## ordered SiSe0.75S0.25 in P1
DFT (LDA) results
remark: doubtful: it includes the strain energy of another functional's geometry
E_mix (ref. SiSe and SiS, both Cmc21): 3.031 meV/atom